First-principles data

Formula  Space group  Case  Theory  Remark  Result
BaNb₇O₉  P4/mmm, tetragonal  -  v2-sregTM  -  D(E) averaged from about 0.4 eV below to about 0.4 eV above EF 0.280 states/eV per atom
CsMnAs  P4/nmm  Li substituting for Mn, 1 in 8  PBEsol  doubtful: the cell's symmetry or starting geometry may have kept it from a lower structure  D(E) averaged from about 0.4 eV below to about 0.4 eV above EF 0.534 states/eV per atom; spin polarization P close to the Fermi level 19.86 %; total spin magnetic moment of the cell 3.934 Bohr magnetons
Ba₃Sr₂Sb₃  P6₃/mcm, hexagonal  Ca(Sr) center, sublattice concentration 1/12  r2SCAN+SOC  -  D(E) averaged from about 0.4 eV below to about 0.4 eV above EF 0.379 states/eV per atom
SrNiGe₂  R3̄m, rhombohedral  V(Ge)⁰ center, 32-atom simulation cell  PBEsol  -  D(E) averaged from about 0.4 eV below to about 0.4 eV above EF 0.396 states/eV per atom